When an In atom (bonded to 5 O and 1 H; to 6 O without the defect; 1.92 Å from the defect) at an O vacancy holding two H (charge +2; as one H on metal and a hydroxyl; the missing O was bonded to 2 In, 1 Ga and 1 Zn; nearest metals Ga at 1.8 Å, In at 2.2 Å, Zn at 2.5 Å, In at 2.5 Å and In at 3.6 Å) in amorphous In-Ga-Zn oxide (In:Ga:Zn = 2:3:1) is calculated with r2SCAN meta-GGA (remark: not checked against measurements; a learned potential made the glass; without the cell's charged background, about 0.2 eV higher per unit of positive charge; with the core hole its sign may differ), the initial-state indium 1s core-electron binding energy minus its mean value in the film without defects is 0.58 eV and the initial-state indium 1s core-electron binding energy minus that of the same atom without the defect is 0.41 eV. When the gas-phase dissociative ionization e⁻ + SiHFBr → SiFBr + H⁺ + 2 e⁻ is calculated with r2SCAN-D4//ωB97X-D3(BJ) (remark: not checked against measurements), the thermodynamic threshold (T = 0 K) is 15.72 eV. We ran RPBE//r2SCAN+rVV10 on the reaction Al* + 3 F* + 3 C2H6(g) → Al vacancy + Al(C2H5)3(g) + 3 HF(g) at a top Al atom (originally bonded to 5 F) on (01-12) surface of α-AlF3 at its pentacoordinate site (periodic surface cell, 1.92 nm² in area) (remark: r2SCAN+rVV10 missed its lab check on which materials etch) and found that its overall reaction energy, normalised to the number of atoms removed is 9.23 eV. We ran scalar-relativistic Hartree-Fock on an isolated pair of neutral K and Ru atoms (lowest electronic state found, relative to the separate atoms) (remark: not checked against measurements) and found that its energy relative to the separated atoms at R = 1.2 Å is 53.20 eV, its energy relative to the separated atoms at R = 1.3 Å is 36.47 eV, its energy relative to the separated atoms at R = 1.4 Å is 24.86 eV, its energy relative to the separated atoms at R = 1.5 Å is 17.11 eV, its energy relative to the separated atoms at R = 1.6 Å is 12.02 eV and its energy relative to the separated atoms at R = 1.8 Å is 6.539 eV. We ran HSE06 hybrid DFT on a vacancy of B next to a vacancy of N in BN (F-43m) (charge +2, spin 1, about C3v symmetry, nucleus: B with 4 N at 1.53 to 1.58 Å, 1.53 Å from the atom with the most spin, mean of 3 alike) (remark: in a test radical the isotropic part was over 25% off the all-electron value) and found that its principal ¹¹B hyperfine coupling constant of smallest magnitude is -5.99 MHz, its intermediate-magnitude principal value of A(¹¹B) is -8.97 MHz, its principal ¹¹B hyperfine coupling constant with the largest absolute value is -9.72 MHz and its core spin-polarisation contribution to the ¹¹B Fermi contact term is 0.90 MHz. When the Σ21 (4-21)[11-2] symmetric tilt grain boundary in fluorite CoSi2 is calculated with DFT (PBEsol) (remark: not checked against measurements; may include another fault beside the boundary; a lower structure may exist; may depend on the cell's size), the work of separation, W_sep is 3.39 J/m2. When an O atom (bonded to 2 In, 1 Ga and 1 Zn; 2.50 Å from the defect) at an O vacancy (charge 0; the missing O was bonded to 2 In and 2 Zn; nearest metals In at 1.7 Å, Zn at 2.1 Å, In at 2.2 Å, Zn at 2.6 Å and Ga at 3.2 Å) in amorphous indium gallium zinc oxide with an atomic ratio of In:Ga:Zn = 3:1:1 is calculated with HSE06 on r2SCAN geometries (remark: such values missed their lab check; a learned potential made the glass), the nuclear quadrupole coupling constant C_Q of ¹⁷O is 4.22 MHz. We ran LC-ωPBE-D3(BJ)/SMD//B3LYP-D4 on the aqueous cleavage of the Si-O bond of SiF2-O in the ring SiF2O(SiH2O)3 (a cluster model of SiO2) by HF (explicit solvation by 3 further H2O, 1 mol dm⁻³ etchant, by an associative mechanism) (remark: this method missed its lab check; the change with temperature is unreliable) and found that its log10 of the Eyring rate constant per bond (s⁻¹) at 80 °C and 1 M etchant is 4.3. We ran RPBE on diffusive transport of manganese in the bulk of copper (remark: the same calculation in r2SCAN missed its lab check) and found that its activation enthalpy of diffusion, including any defect formation enthalpy is 1.65 eV. When a Ge interstitial (Ge(i)) in diamond cubic silicon (Fd-3m) (spin-1/2 defect with charge +1 in a roughly C_3v configuration) is calculated with PBEsol on HSE06 geometries (remark: this charge is never the stable one; probably depends on the cell's size), the total germanium spin population is 0.11 electrons and the total silicon spin population is 0.89 electrons. We ran RPBE + Boltzmann transport on ZrIr (Cmcm) (remark: the same calculation in r2SCAN missed its lab check) and found that its a-axis electron mean free path at 295 K, ρλ/ρph is 12.2 nm, its electron mean free path in the b direction at 295 K, as the ρλ product over the electron-phonon resistivity is 10.2 nm, its electron mean free path λ along c at 295 K, from the ρλ product and the phonon-limited resistivity is 13.1 nm, its current-weighted electron MFP along a at 295 K is 12.9 nm, its current-weighted electron MFP along b at 295 K is 11.9 nm and its c-axis electron mean free path at 295 K (current-weighted average) is 14.3 nm. When Hf(OtBu)4 adsorbed on bare β-Mo2N(001) (adsorbed as the whole molecule, 0.69 per square nanometre) is calculated with r2SCAN+rVV10 (remark: the surface is metastable, as it has a lower form), the E_def,surf is 0.63 eV, the distortion energy of the adsorbate, E_dist,ads is 3.93 eV, the interaction energy between the distorted adsorbate and distorted surface is -9.04 eV and the non-local dispersion part of the adsorption energy is -2.13 eV. We ran RPBE on diffusion of the Co vacancy along the coincidence interface of Si-terminated CoSi2(111) with Ti(0001) (matched at 7:12 surface cells, rotated by 10.9°, Ti strained by -2.2% and -2.2%) (remark: the same calculation in r2SCAN missed its lab check; an idealized interface; may depend on the cell's width; metastable, as the host can rebuild around the defect; not relaxed in its magnetic state; the interface was relaxed in a higher electronic state) and found that its diffusion barrier along [-101] is 2.38 eV, its diffusion barrier along [1-21] is 2.38 eV, its excess migration barrier over bulk for the easiest direction is 0.06 eV and its migration barrier in the easiest direction minus the bulk's, plus the segregation energy is -0.20 eV. We ran PBEsol on r2SCAN geometries on slip by 1/2[1-10] on (111) in AlAs (F-43m) (in the shuffle set, with 10×10²⁰ free electrons per cm³) (remark: not checked against measurements) and found that its γus (normal and lateral relaxation) is 755 mJ/m². We ran r2SCAN+rVV10//rev-vdW-DF2 on CH3NCCH2 adsorbed on NiAl(110) exposing both Al and Ni atoms (remark: the same calculation in rev-vdW-DF2 missed its lab check on binding energies) and found that its harmonic Gibbs free energy of adsorption at 10 Pa and 200 °C is -0.74 eV, its harmonic Gibbs free energy of adsorption at 10 Pa and 300 °C is -0.44 eV and its harmonic Gibbs free energy of adsorption at 10 Pa and 400 °C is -0.15 eV. We ran r2SCAN meta-GGA on Mg and Ti co-doped wurtzite AlN (12.5% and 12.5% of cation sites, respectively) (no applied stress, one quasirandom Al36Mg6Ti6N48 supercell, single-domain homogeneous reversal by way of the h-BN-type structure) (remark: not checked against measurements) and found that its ΔEsw (switching barrier) is 118.9 meV per formula unit, its relative energy of the reversed state (initial state = 0, dopants not redistributed) is -3.2 meV per formula unit and its ferroelectric polarization Ps along c, half of the total reversal 2P_s is 126.2 μC/cm2. We ran HSE06 hybrid DFT on C/O co-substituted wurtzite-type AlN with anion fractions x_C = 2.08% and x_O = 2.08% (fully relaxed Al48CN46O supercell) and found that its ε⊥^S (static, E ⊥ c) is 7.73 and its c-axis static dielectric constant, strain-clamped is 9.61. When the reaction Ta(NtBu)(NMe2)3 → Ta(NtBu)(NMe2)2* + NMe2* (Ta(NtBu)(NMe2)3 = (tert-butylimido)tris(dimethylamido)tantalum) on clean Mo(110) (1.12 nm² periodic slab, gas held at 10 Pa) is calculated with transition-state theory on optB88-vdW//r2SCAN+rVV10 (remark: r2SCAN+rVV10 missed its lab check on sticking probabilities), the log10(k/s⁻¹) from the adsorbed state at 250 °C is 11.0. We ran HSE06 hybrid DFT on the Si-O pair (Si(La)–O(i)) in hexagonal lanthanum oxide (most favourable atomic arrangement for each defect charge) (remark: not checked against measurements) and found that its minimum principal component of the elastic dipole tensor, charge state -1, Fermi level at the valence band maximum (positive for expansion) is -0.6 eV, its middle eigenvalue of the elastic dipole tensor, charge state -1, EF at the valence band maximum (positive for lattice expansion) is 4.0 eV and its P1 in the -1 charge state for EF = Ev (elastic dipole principal values ordered P1 ≥ P2 ≥ P3, positive for dilatation of the crystal) is 10.3 eV. When the gas-phase ion-pair formation e⁻ + RuFCl → RuF⁺ + Cl⁻ + e⁻ is calculated with CCSD(T)//ωB97X-D3(BJ) (remark: not checked against measurements), the thermodynamic threshold (T = 0 K) is 8.98 eV. We ran HISS on Ir on Si's site in α-quartz SiO2 (P3221) (net spin 1 μB at charge +2 and 0 μB at charge +1) (remark: this method missed its lab check) and found that its transition level ε(2+/1+) measured from the VBM is 0.43 eV and its transition level ε(2+/1+) measured down from the CBM is 8.54 eV. When Ga at the B position (GaB) in zincblende boron arsenide (electrically neutral, 1x10^20 defects/cc) is calculated with r2SCAN + T-matrix and Boltzmann transport (remark: this method missed its lab check), the phonon thermal conductivity at 300 K with mean free paths limited to 20 nm by boundary scattering is 19.0 W m⁻¹ K⁻¹, the phonon thermal conductivity at 300 K with mean free paths limited to 100 nm by boundary scattering is 52.2 W m⁻¹ K⁻¹ and the phonon thermal conductivity at 300 K with mean free paths limited to 1000 nm by boundary scattering is 107 W m⁻¹ K⁻¹. When the reaction cyclo[CH(SiCl2)CHCHCHCH]* → (Cp)* + SiCl2* on Si-terminated ZrSi2(021) (axes c < a < b) is calculated with RPBE//rev-vdW-DF2, the forward barrier Ea,fwd, referenced to the adsorbed reactant is 0.39 eV. When a Ga atom (bonded to 4 O at 1.83 to 1.91 Å) in a-InGaZnO4 model prepared by cooling at 270 K/ps (melt-quench model no. 2, without defects) is calculated with r2SCAN with semicore states (remark: such values missed their lab check; a learned potential made the glass), the ⁷¹Ga NMR quadrupolar coupling parameter C_Q is 14.9 MHz. When the gas-phase dissociative ionization e⁻ + SnH2Et2 → SnHEt2⁺ + H + 2 e⁻ is calculated with ωB97M-V//ωB97X-D3(BJ) (remark: not checked against measurements), the thermodynamic threshold (T = 0 K) is 9.71 eV. We ran r2SCAN on HSE06 geometries on As at the N position (AsN) in wurtzite gallium nitride (P63mc) (charge +1, spin 1/2, about C1 symmetry, nucleus: Ga with 3 N at 1.91 to 1.93 Å and 1 As at 2.31 Å, 2.31 Å from the atom with the most spin) and found that its ⁶⁹Ga quadrupole coupling constant is 24.1 MHz and its site spin magnetisation (Voronoi-cell integration) is 0.023 electrons. When an F atom (in F5Mo; bonded to Mo, and to Si of the surface; one of 2 alike) of reacted MoF6 (split into F4Mo (on Ni and Si) and 2 × F (on Si)) on bare Pnma-NiSi(010) (shortest cell edge along b) (θ = 0.89 nm⁻²) is calculated with r2SCAN ΔSCF on r2SCAN+rVV10 geometries (remark: its lab check passed, but had no case like this; the thin slab distorts; the surface is metastable, as it has a lower form; other products may be lower), the F 1s core-level binding energy (CLBE, Fermi-level reference, aligned to one measured peak) is 685.07 eV. We ran HSE06 hybrid DFT on C at the Zn position (CZn) in zinc telluride (F-43m) (atoms exchanged with reservoirs of the pure elements) (remark: not checked against measurements) and found that its formation energy with the Fermi level at midgap is 6.20 eV, its equilibrium charge state for a mid-gap Fermi level is 0.00 e, its defect formation energy of the +2 charge state for EF at the valence band edge is 5.25 eV, its defect formation energy of the +1 charge state for EF at the valence band edge is 5.57 eV, its defect formation energy of the 0 charge state for EF at the valence band edge is 6.20 eV and its defect formation energy of the -2 charge state for EF at the valence band edge is 9.62 eV. When TiI* + H* → Ti* + HI* on Al3Ti (110), Al-terminated surface is calculated with r2SCAN+rVV10//rev-vdW-DF2 (remark: the same calculation in rev-vdW-DF2 missed its lab check; a lower minimum lies just before the saddle; the top lies below the separated reactants or products), the transition-state energy relative to the separately adsorbed reactants is 2.39 eV. We ran r2SCAN with HSE06 band edges on a N interstitial (N(i)) in fluorite calcium fluoride (remark: a lower state may be missing; the guest may have taken a host atom's site) and found that its minimum stable charge state is -3 e. When N on O's site with added F near the interface of amorphous Al2O3 on amorphous InGaZnO4 (6.5 Å into the amorphous InGaZnO4 from interface 1) is calculated with HISS (remark: one site in one model; the glass itself may hold the carrier; includes a wider rearrangement of the stack; the same calculation in HSE06 missed its lab check), the trap energy ET − EV for the 0/-2 transition, with respect to the a-InGaZnO4 valence band is 2.98 eV. We ran RPBE on rescaled rev-vdW-DF2 geometries on arsenic incorporated at one Si lattice site 2.7 Å beneath the IrSi(011) surface (Si-terminated) (axis convention b < a < c) (remark: the same calculation in rev-vdW-DF2 missed its lab check on pure metals; reference state: a whole plane shifted sideways, so it may depend on the slab's size) and found that its segregation energy ΔE_seg referenced to a like site 4.5 Å beneath the surface (negative values favour this site) is 0.24 eV.